compound & symmetry & functional & Rh-4d N(E$_{F}$) per eV per Rh atom & Ir-5d N(E$_{F}$) per eV per Ir atom & Cu-3d N(E$_{F}$) per eV per Cu atom & Ga-4s N(E$_{F}$) per eV per Ga atom & Ga-4p N(E$_{F}$) per eV per Ga atom \\
\hline
GaCuIrRh & F-43m & DFT-r2SCAN & 1.11 & 1.22 & 0.68 & 0.030 & 0.13 \\